Calculated properties

At the PBEsol on HSE06 geometries level, S on N's site next to a vacancy of B in BN [F-43m] (charge +1, spin 1/2, about Cs symmetry, nucleus: B with 4 N at 1.53 to 1.56 Å, 1.53 Å from the atom with the most spin, mean of 2 alike) (remark: may be spin-contaminated) shows an isotropic component of the boron-11 hyperfine interaction of -10.0 MHz, a b(¹¹B) (A∥ = a + 2b) of 1.42 MHz, a ¹¹B nuclear quadrupole coupling eQV_zz/h of -0.24 MHz and a net unpaired spin inside the atomic Voronoi polyhedron of -0.001 electrons.